crystal & space group & case & experiment & method & result \\
\hline
Tl2SnS3 & C2/m & - & - & r²SCAN & electronic permittivity 7.60 \\
BaSrBe4P4 & P4/mmm & - & - & HSE06 & calculated band gap 0.86 eV \\
YMgIr4 & F-43m & - & - & anisotropic Eliashberg theory in PBEsol & superconducting temperature by anisotropic Eliashberg theory 10.9 K \\
LiTlTe & P4/nmm & - & - & r2SCAN+rVV10 & volume 28.1 Å³/atom \\
Ba9H4F14 & I4mm & - & - & HSE06 & calculated band gap 4.91 eV \\
CaBePH & P63mc & - & - & r²SCAN & energy of formation -0.79 eV/atom \\
anatase TiO2 & I41/amd & - & formation enthalpy = -939.7 kJ/mol (anatase, 298 K) & r²SCAN & energy of formation -3.33 eV/atom \\
Hf2AuBe2 & I4/mmm & - & - & r²SCAN & density 11.74 g/cm³; energy above competing phases 576 meV/atom; cohesive energy 4.65 eV/atom; states at Fermi level 0.61 per eV per atom \\
Nb4CrGe3 & I4/mcm & - & - & r²SCAN & spin polarisation of the current, negative for the minority spin 0.0 %; lowest plasma frequency of any direction 1.88 eV; highest plasma frequency of any direction 2.18 eV; resistivity times mean free path 29.6 10⁻¹⁶ Ω m²; resistivity times mean free path, along the best axis 26.2 10⁻¹⁶ Ω m²; resistivity times mean free path, along the worst axis 31.6 10⁻¹⁶ Ω m² \\
Rb2Sn2O3 & R-3m & - & - & r²SCAN & density 4.65 g/cm³; energy above competing phases -65 meV/atom; cohesive energy 3.93 eV/atom \\
Ac2CdSe4 & Fd-3m & - & - & r2SCAN+rVV10 & static permittivity 14.2 \\
Na3H3Se2S & P3m1 & start: r²SCAN & - & G0W0 from r2SCAN & least direct gap by G0W0 from r2SCAN 5.07 eV; excess of the least direct gap over the band gap by G0W0 from r2SCAN 0.00 eV \\
SrRu2 & Fd-3m & - & - & r²SCAN & density 8.27 g/cm³; cohesive energy 4.45 eV/atom; states at Fermi level 0.775 per eV per atom \\
cubic double perovskite Rb2NaBiF6 & - & - & - & HSE06 & calculated least direct gap 6.52 eV \\
Ga4Al2O9 & P-3c1 & - & - & r²SCAN & net moment 0.00 μB/atom \\
BaIn2Pb2 & I4/mmm & wavelength: 300, thickness: 10 & - & PBEsol, for the best-conducting or the mean polarisation & energy of the lowest plasmon for the best-conducting or the mean polarisation 10.24 eV \\